| Crystal | Symmetry | Case | Theory | Result |
|---|---|---|---|---|
| Ba3FeUS6 | R-3c | at 600 K | r2SCAN+rVV10 | median heat-carrier MFP 16 nm; v_median of heat-carrying phonons 2.3 km s⁻¹; median relaxation time of heat-carrying phonons 6.4 ps |
| SrHfSi3O9 | P-6c2, No. 188 | - | r2SCAN | high-frequency dielectric constant ε_∞ 2.78; vibrational part of the static dielectric constant 5.54; optical index n 1.67; Δn 0.015; sub-bandgap reflectance 0.063; electronic polarisability 16.9 Å³ per formula unit |
| Ga5P3Se2S | Pmm2, No. 25 | - | r2SCAN | largest ω_LO among the polar modes 420 1/cm |
| InOBr | Pmmn, No. 59 | holes in the valence band | HSE06 + spin-orbit coupling | (S²σ/τ)_max at T = 300 K 17 ×10¹⁰ W/(m K² s); (S²σ/τ)_max at T = 600 K 44 ×10¹⁰ W/(m K² s); (S²σ/τ)_max at T = 900 K 61 ×10¹⁰ W/(m K² s) |